When Cu2MnGeTe4 in I-42m is calculated with r2SCAN, the volume is 27.9 Å³ per atom.
We ran r2SCAN on CeFe₂C₂ in Fddd and found that its volume is 11.3 Å³ per atom.
We ran a learned potential, which relaxed it where DFT didn't on Rb2Gd2Te3S2 in P-1 and found that its volume, as a learned potential alone relaxes it is 32.28 Å³ per atom, its formation energy, as a learned potential alone relaxes it is -1.523 eV per atom and its energy above rivals, as a learned potential alone relaxes it is 138 meV per atom.
When SrCaSb in I4/mmm is calculated with r2SCAN, the energy of formation is -1.12 eV per atom.
We ran PBEsol on NaLaO₂ in Pmmn and found that its net moment is 0.00 μB per atom.
When CaCo₂O₄ in P-6 is calculated with r²SCAN+U, the density is 5.59 g/cm³.
We ran r²SCAN+rVV10 on GeF₄ in I4₁/amd and found that its net moment is 0.00 μB per atom.
When ScMgB in P-3m1 is calculated with r2SCAN, the bulk modulus is 76 GPa.
We ran PBE on CsAlGeSe₄ in I222 and found that its volume is 37.3 Å³ per atom.
When SbBrCl₂F₆ in P-1 is calculated with r²SCAN+D4, the density is 3.42 g/cm³ and the energy above competing phases is 8 meV/atom.
We ran HSEsol on NaLiSnSe₂ in Pmn2₁ and found that its computed band gap is 0.68 eV.
We ran r²SCAN+rVV10 on KTaCl₆ in Pmmn and found that its energy of formation is -1.84 eV per atom.